[HSE06] B3AsP2 (space group Cc): computed direct band gap = 2.63 eV, computed band gap in the presence of spin-orbit coupling = 1.85 eV
[r2SCAN+rVV10] Tl3NbS4 (space group Fdd2): formation energy = -0.76 eV per atom
[r²SCAN] TiPd8 (space group I4/mmm): volume per atom = 14.8 Å³/atom
[r²SCAN] LiFe5As4 (space group C2/m): density = 6.58 g/cm3, cohesive energy Ec = 3.82 eV per atom, DOS(EF) = 0.323 per eV per atom
[r2SCAN+rVV10] TaTeSe (space group P-3m1): bulk modulus B = 40 GPa
[HSE06] ordered Sr0.5Ca0.5TiO3 (space group R3): computed band-gap energy = 4.14 eV
[HSE06] Pb4B6O13 (space group I-43m): net magnetization = 0.00 Bohr magnetons per atom
[HSE06+D3] Ge2As4S9F2 (space group C2/m): computed band-gap energy = 1.84 eV
[HSE06] NiTi2O5 (space group Cmcm): computed band-gap energy = 3.40 eV
[r²SCAN] Sc3Hf2TiC4 (space group C2/m): volume per atom = 14.8 Å³/atom
[r2SCANh] CaMgInSiSb (space group P3m1): net magnetization = 0.00 Bohr magnetons per atom
[r2SCAN+rVV10] Na7C18(BH4)3 (space group P3m1): net magnetization = 0.00 Bohr magnetons per atom
[r²SCAN] NaLaGd6Zr2N10 (space group P-6m2): G-modulus = 74 GPa, modulus of elasticity = 190 GPa
[PBEsol] NiAlGe (space group F-43m): G-modulus = 57 GPa, modulus of elasticity = 150 GPa
[r2SCAN+rVV10] CsHf8N10 (space group P21/m): degree of elongation of the equilibrium particle shape = 1.07, particle flatness (Wulff model) = 4.16, area fraction of the dominant facet family in the Wulff shape = 67 %, weighted surface energy γ̄ (Wulff shape) = 0.91 J m-2, formation energy at a particle size of 5 nm = -1.685 eV per atom, Wulff shape sphericity Ψ = 0.64
[the study of doping limits (r2SCAN, against HSE06's band edges)] LiAgZn4Al2O8 (space group Pm): p-type Fermi level limit above Ev = 1.28 eV, n-type doping limit below the conduction band minimum = 1.07 eV, min(n-type doping limit below CBM, p-type doping limit above VBM) = 1.07 eV